Calculated properties

hybrid DFT (HSE06) run on InAlGaAs2Sb in P1 finished: hole effective mass (harmonic mean over directions) = 0.148 m_0, InAl₂As₂Sb–InGa₂As₂Sb mixing energy (Cm endmembers as reference) = 1.495 meV atom⁻¹
MACE-MPA-0 (machine-learned potential) run on Nb4Ir5 in I4/mmm finished: E_form = -0.5 eV/atom